Calculated properties

At the r²SCAN level, NbAs2 in C2/m (started as C2/m) shows a polycrystalline shear modulus in the Voigt-Reuss-Hill approximation of 96.88 GPa, a Hill-averaged Young's modulus of 234.6 GPa, a Voigt-Reuss-Hill Poisson ratio ν_VRH of 0.210, an isotropic aggregate VP of 5.981 km/s, a polycrystalline transverse sound velocity of 3.622 km/s and a θD^el of 453.1 K.